Calculated properties

[PET-OMat-S (machine-learned potential)] cubic Zr2Co6B (space group Fm-3m), Ni substituting for Co, site fraction 1/24: substitutional energy = -0.2 eV
[hybrid DFT (HSE06)] hexagonal SrAs(11-20) surface (space group P-6m2), film thickness 9.6 Å (remark: doubtful: this k-mesh is coarse for a metal): ionization potential (IP) = 2.5 eV
[HSE03+SOC] orthorhombic BaCa2Au2 (space group Cmc2_1): computed electronic band gap = 0.0 eV
[DFT (r2SCAN)] La5AgSn2 (space group I4/mmm), Zn substituting for Ag, 1 in 4: length of lattice vector a = 7.279 Å, unit-cell edge length c = 9.233 Å, mean dopant-site bond length (CN = 12) = 3.504 Å, relative change in volume per atom = -0.163 %